* orthorhombic Sc₆Co₂Ru₃ (space group Immm): r2SCAN meta-GGA formation enthalpy -0.40 eV per atom
* monoclinic K₂Li₂HfS₄ (space group C2/m): DFT (PBEsol) formation enthalpy -1.48 eV per atom
* monoclinic NaTiHfTe₄ (space group Cm): SevenNet-0 (machine-learned potential) formation enthalpy -0.86 eV per atom
* Hf2Zr2Se7Te (space group Cm): rVV10 formation enthalpy -1.23 eV per atom